DFT results

Crystal; Symmetry; Theory; Calculated band gap [eV]
Al₃NP₂; P3m1, no. 156; TPSS; 0.29